Computed values

Ta5NbN6 (Cm) by r²SCAN (remark: doubtful) => density of states within about 0.4 eV of the Fermi level 0.102 states/eV per atom
W$_{3}$Ru$_{3}$Al$_{2}$Si (P$\bar{6}$, #174) by r²SCAN => density of states within about 0.4 eV of the Fermi level 0.703 states/eV per atom
TiTa$_{2}$Nb$_{3}$N$_{6}$ (P3m1, #156), chlorine incorporated on the nitrogen sublattice (Cl$_{N}$) (site 5 of 6), 16.7% Cl doping by GGA-PBEsol => density of states within about 0.4 eV of the Fermi level 0.356 states/eV per atom
GeSi$_{5}$P$_{4}$N$_{4}$ (Pm, #6) by LAK => density of states within about 0.4 eV of the Fermi level 0.061 states/eV per atom